Computed values

Compound & Symmetry & Theory & Remark & Result \\
\hline
Sr3Cu2Fe2O5Se2 & No. 139 & DFT (PBEsol) & - & cell parameter a 3.887 Å; length of lattice vector c 26.69 Å; crystal density 6.092 g/cc; average distance from each atom to its closest neighbor 2.221 Å \\
Ba2NiO3F & No. 129 & DFT (LDA) & doubtful: it includes the strain energy of another functional's geometry & formation enthalpy -2.67 eV/atom \\
Al3P2As & Immm & mBEEF & - & electronic density of states near the Fermi level (within about 0.2 eV) 0.274 states/eV per atom \\
FeCoPd4Pt10 & C2/m & EAM (force field) & - & average volume per atom 14.7 A^3/atom \\